Calculated properties

Compound & Symmetry & Method & Specific surface energy [J/m2] \\
\hline
rhombohedral In$_{3}$AsS$_{3}$(0001) & R3m & r2SCAN+rVV10 & 0.3 \\